Calculated properties

Formula & Space group & System & Method & Remark & Result \\
\hline
KHgSe & C2/m & (001) surface, 21.7 Å film & HSE06@PBE & - & ionisation energy 3.63 eV \\
Sn4BiTe5 & R-3m, No. 166 & neutral V(Sn) (site 1 of 2), calculated in a cell of 30 atoms & DFT-PBEsol & doubtful: it relaxed to a cell whose proportions differ from the given one's by over 8% & DOS within ~0.4 eV of E_F 0.288 states/eV per atom \\
TiRuIrSn & I-4m2 & - & DFT-r2SCAN & - & unit-cell parameter a 4.230 Å; lattice parameter c 6.964 Å \\
Sr2Mg6Zn3 & P-62m & (10-10) surface, 7.4 Å film & DFT-PBEsol & - & calculated band gap 0.00 eV \\